Simulation summary

We ran r²SCAN+rVV10 on the reaction La-O + H2 → La-H + H-O of one molecule with one La-O bond in La2Si2O7 (amorphous) (at one 2.43 Å bond picked as typical, with the attacked La bonded to 8 O, and the leaving O to 1 Si and 2 La at angles of 108° and 157° to the bond, before the molecule comes) (remark: a learned potential made the glass) and found that its atoms-in-molecules (AIM) charge on the La undergoing attack is 2.26 e and its Bader charge of the leaving oxygen is -1.55 e.